DFT results

At the r2SCAN+rVV10 level, the (010) facet of V2FePt3 in Cmmm (5.7 Å film) (remark: not the ground state) shows a calculated bandgap of 0.00 eV.
At the HISS level, the (100) facet of Ni7Ge2Si in I4/mmm (7.2 Å film) shows a calculated bandgap of 0.00 eV.
According to HISS, the (11-20) facet of KNCO in R3m (6.2 Å film) has a calculated bandgap of 5.97 eV.
At the HSE level, the (010) surface of AgBi2Se3Cl in P21/m (6.1 Å film) shows a calculated bandgap of 1.90 eV.
According to DFT-LDA, the (11-20) facet of RbScGeBr6 in P312 (14.0 Å film) has a calculated bandgap of 2.63 eV.
At the HSE level, the (001) facet of AuSn2 in C2/c (4.3 Å film) shows a calculated bandgap of 0.00 eV. Measurements on bulk AuSn2 (Pbca) find a band gap of 0 eV (a metal, no gap).
At the DFT-LDA level, the (0001) facet of VSn2 in P6_422 (12.1 Å film) shows a calculated bandgap of 0.00 eV.
At the HISS level, the (110) facet of Fe5Ir in P4/mmm (7.9 Å film) shows a calculated bandgap of 0.00 eV.